First-principles data

With r2SCAN+rVV10, we obtain for the band of the symmetric Si-C stretch of CH3 bonded to Si (one mode per cell) at the reacting site after the step Si-H* + SiMe3(NMe2) → Si-SiMe3* + HNMe2 on H-passivated Si(100)-2×1 surface made up of H–Si–Si–H dimers (1.2 nm² cell) (remark: not checked against measurements; the product may have lower forms) an infrared intensity (per cell, field normal to the surface) of 4.7 km/mol. With rev-vdW-DF2, we obtain for the band of the rock of CH3 bonded to N (mixed with the antisymmetric N-C stretch of CH3 bonded to N; the 3rd highest in wavenumber of 3 such; one mode per cell) at the reacting site after the step Zn-O-H* + Hf(NMe2)4 → Zn-O-Hf(NMe2)3* + HNMe2 (earlier: ZnMe2 binds at O-H and loses Me as CH4, then H2O replaces the grafted group's Me with OH, releasing CH4) on α-cristobalite SiO2(101) with 4.9 single silanols per nm² (1.6 nm² cell) (remark: not checked against measurements; the product may have lower forms) an infrared intensity (per cell, field normal to the surface) of 0.1 km/mol. Calculations on the band of the wag of NH2 bonded to Hf and Si (mixed with the rock of NH2 bonded to Si; twist of NH2 bonded to Hf and Si; the higher in wavenumber of 2 such; one mode per cell) at the reacting site after the step N-HfCl(NH2)2* + NH3 → N-Hf(NH2)3* + HCl (earlier: HfCl4 binds at N-H and loses Cl as HCl, then NH3 replaces the grafted group's Cl with NH2, releasing HCl (twice)) on β-Si₃N₄(0001) with NH₂ and NH coverages of 6.0 and 6.0 nm⁻² (1.5 nm² cell) with PBEsol (remark: not checked against measurements; the product may have lower forms; rough, from few k-points) yield an infrared intensity (per cell, summed over both in-plane directions) of 270 km/mol. Calculations on the band of the C-H stretch of CH3 bonded to N (the 3rd highest in wavenumber of 3 such; one mode per cell) at the reacting site after the step Ti(NMe2)4 → Ti(NMe2)3* + NMe2* on (2×2)-O/Ru(0001), 0.25 ML in hcp hollow sites (1.0 nm² cell) with PBEsol (remark: not checked against measurements; the product may have lower forms) yield an infrared intensity (per cell, field normal to the surface) of 53 km/mol.